Computed values

With DFT-r2SCAN, we obtain for CaNiN (P42/mmc) a net magnetization of 0.00 Bohr magnetons per atom.